Simulation summary

Hf5S5Se3Te2 (space group Cm), Se(Te) (q = 0) center (site 1 of 2), 30-atom cell, from the pure elements by PET-MAD-S 1.6+D3(BJ) (machine-learned potential) => energy of formation -0.88 eV
Y3Sb2S(10-10) slab (space group P-3m1), 3.6 Å film by HSE03 => N(E) within ~0.2 eV of E_F 0.692 states/eV per atom
BaCaGa2Si2 (space group P63/mmc) by DFT (r2SCAN) => a 4.174 Å, cell length c 19.05 Å
Sr2CuSi (space group R3m), Ca substituting for Sr (site 2 of 2), 1 in 26 by hybrid DFT (HSE06) => ΔE_sub -0.03 eV
CoCu (space group R-3m), (11-20) surface, 7.4 Å film by DFT (r2SCAN) => N(E) within ~0.2 eV of E_F 0.615 states/eV per atom, spin polarization near E_F -42.17 %, maximum local spin moment 2.100 μ_B
Pt4Cu (space group C2/m) by AM05 (remark: doubtful: the average over energy may be far from the value at the Fermi level itself, and can even change the other way) => N(E) within ~0.4 eV of E_F 1.125 states/eV per atom
In2Ga2Al3Sb7 (space group P1) by DFT (r2SCAN) => a 4.433 Å, b lattice parameter 7.670 Å, cell length c 13.31 Å
Ti2VSn2S10 (space group C2/m), sheet, 2 layers by rVV10 => magnetic moment 0.07 μB/atom
Mg2CdHgSe4 (space group P3m1), (11-20) surface, 10.7 Å film by hybrid DFT (HSE06) => calculated electronic band gap 2.19 eV
RbCuC2 (space group P42/mmc) by hybrid DFT (HSE06) => calculated max. energy gap near E_F 3.129 eV, calculated ε(lowest unoccupied) − ε(highest occupied) 3.129 eV
Ba2Y2Bi2S(100) slab (space group I4/mmm), 5.2 Å film by DFT (r2SCAN) => work function φ 2.37 eV
Ca2Pt3AgGe4 (space group P-4m2), Pt(Ge) (q = 0) center (site 1 of 3), 30-atom cell by DFT (r2SCAN) => N(E) within ~0.4 eV of E_F 0.446 states/eV per atom
Sr2PdAuIn4 (space group Amm2), Pt substituting for Pd, 1 in 4 by hybrid DFT (HSE06) => N(E) within ~0.4 eV of E_F 0.343 states/eV per atom
VGeSb, (100) film, about 7 Å thick (on the ordered crystal's own axes) by DFT (LDA) => N(E) within ~0.2 eV of E_F 0.778 states/eV per atom, spin polarization near E_F 4.89 %, maximum local spin moment 1.183 μ_B
Sc2S2Te (space group Immm) by DFT (r2SCAN) => volume per atom 25.2 Å^3/atom
V5Pd7 (space group C2/m), B(i) (q = 0) center, 36-atom cell by DFT (r2SCAN) (remark: doubtful) => N(E) within ~0.4 eV of E_F 0.807 states/eV per atom, spin polarization near E_F 1.24 %, net magnetic moment of the simulation cell (spin only) 3.727 μ_B, maximum local spin moment 1.637 μ_B
IrRhCo2(100) slab (space group I-4m2), 7.2 Å film by HSEsol => N(E) within ~0.2 eV of E_F 0.427 states/eV per atom, spin polarization near E_F -14.93 %, maximum local spin moment 2.274 μ_B
Mg2PdAl(0001) slab (space group P63/mmc), 4.3 Å film by r2SCAN+SOC (remark: doubtful: it includes the strain energy of another functional's geometry) => surface energy per unit area 0.87 J/m2
Hf2SnGeO8 (space group P2/m), H(i) (q = 0) center, 24-atom cell, from the pure elements by hybrid DFT (HSE06) (remark: doubtful: it includes the strain energy of another functional's geometry) => energy of formation 1.38 eV
Na3Cu2SbO6 (space group C2/m), Ag(Cu) center, 1 in 6 by HSE12s (remark: not the ground state) => calculated max. energy gap near E_F 2.672 eV, calculated ε(lowest unoccupied) − ε(highest occupied) 2.672 eV, net magnetic moment of the simulation cell (spin only) 4 μ_B, maximum local spin moment 0.817 μ_B
CaCoPdGe2 (space group I-4m2), Ge(Pd) (q = 0) center, 25-atom cell by hybrid DFT (HSE06) => N(E) within ~0.4 eV of E_F 0.311 states/eV per atom, spin polarization near E_F 1.40 %, net magnetic moment of the simulation cell (spin only) 8.769 μ_B, maximum local spin moment 1.853 μ_B
Ba2HgAsBi (space group Cmc21) by mTASK => hole effective mass (harmonic mean over directions) 0.308 m0
TaN (space group I41md), v(N) (q = 0) center, 36-atom cell by DFT (r2SCAN) => mean outward NN displacement Δr around the defect 0.015 Å, largest displacement magnitude among host-lattice atoms 0.034 Å
Nb2Rh(101) slab (space group I4/mcm), 6.0 Å film by vdW-DF-C09 => N(E) within ~0.2 eV of E_F 1.065 states/eV per atom
Hf2Si (space group I4/mcm), Y(Hf) center, 1 in 16 by r2SCAN+rVV10 => N(E) within ~0.4 eV of E_F 0.475 states/eV per atom
Mg6Bi2N (space group Fm-3m), neutral Mg-on-Bi antisite, 36-atom cell by hybrid DFT (HSE06) => N(E) within ~0.4 eV of E_F 0.146 states/eV per atom
HfTaSe (space group P4/nmm), sheet, 2 layers by HSE03 => work function φ 4.01 eV
YNi4ZnSn2(11-20) slab (space group R-3m), 10.5 Å film by DFT (r2SCAN) => average nearest-neighbour interatomic distance 2.503 Å, slab thickness between the outermost nuclei 8.787 Å, shortest interatomic distance d_min 2.370 Å
NbV2Ru6Zn3 (space group Immm) by AM05 (remark: doubtful: it includes the strain energy of another functional's geometry) => E_f -0.20 eV/atom
Hf3ZrCo2 (space group Pmc21), Au(Co) center (next to 5 Hf and 2 Zr), 1 in 8 by BEEF-vdW => N(E) within ~0.4 eV of E_F 0.795 states/eV per atom
CrPd12Bi3 (space group P4/mmm), Pd(Bi) (q = 0) center (site 2 of 2), 32-atom cell by BEEF-vdW => N(E) within ~0.4 eV of E_F 0.806 states/eV per atom, spin polarization near E_F 27.83 %, net magnetic moment of the simulation cell (spin only) 6.877 μ_B, maximum local spin moment 3.352 μ_B
Mo3WO12 (space group Cm) by rev-vdW-DF2 (remark: doubtful) => electron effective mass 0.84 m0